First-principles data

formula	symmetry	theory	result
neptunium sesquicarbide	#220	r2SCAN	Np 6d projected DOS at the Fermi level (states/eV per Np atom) 0.24; Np 5f projected DOS at the Fermi level (states/eV per Np atom) 0.60; C 2p projected DOS at the Fermi level (states/eV per C atom) 0.12
Sr₂Sc₂Sb₂S	#139	r2SCAN+rVV10	Sr 4d projected DOS at the Fermi level (states/eV per Sr atom) 0.73; Sc 3d projected DOS at the Fermi level (states/eV per Sc atom) 1.44; Sb 5s projected DOS at the Fermi level (states/eV per Sb atom) 0.008; Sb 5p projected DOS at the Fermi level (states/eV per Sb atom) 0.091; S 3p projected DOS at the Fermi level (states/eV per S atom) 0.060
Y₂AuS	#63	r2SCAN	Y 4d projected DOS at the Fermi level (states/eV per Y atom) 0.70; Au 5d projected DOS at the Fermi level (states/eV per Au atom) 0.065; S 3p projected DOS at the Fermi level (states/eV per S atom) 0.051
platinum monoboride	#2	r2SCAN	Pt 5d projected DOS at the Fermi level (states/eV per Pt atom) 0.17; B 2p projected DOS at the Fermi level (states/eV per B atom) 0.17
YHfPd₂	#123	r2SCAN	Y 4d projected DOS at the Fermi level (states/eV per Y atom) 1.17; Hf 5d projected DOS at the Fermi level (states/eV per Hf atom) 0.96; Pd 4d projected DOS at the Fermi level (states/eV per Pd atom) 0.22
Sr₂MgCu₃Sb₄	#115	r2SCAN	Sr 4d projected DOS at the Fermi level (states/eV per Sr atom) 0.040; Cu 3d projected DOS at the Fermi level (states/eV per Cu atom) 0.039; Sb 5s projected DOS at the Fermi level (states/eV per Sb atom) 0.021; Sb 5p projected DOS at the Fermi level (states/eV per Sb atom) 0.14
NbRh2Ir	P4/mmm	r2SCAN	Nb 4d projected DOS at the Fermi level (states/eV per Nb atom) 0.21; Rh 4d projected DOS at the Fermi level (states/eV per Rh atom) 0.44; Ir 5d projected DOS at the Fermi level (states/eV per Ir atom) 0.44
Ag2BiV3S6	P-62m	r2SCAN	Ag 4d projected DOS at the Fermi level (states/eV per Ag atom) 0.14; Bi 6s projected DOS at the Fermi level (states/eV per Bi atom) 0.010; Bi 6p projected DOS at the Fermi level (states/eV per Bi atom) 0.91; V 3d projected DOS at the Fermi level (states/eV per V atom) 0.84; S 3p projected DOS at the Fermi level (states/eV per S atom) 0.12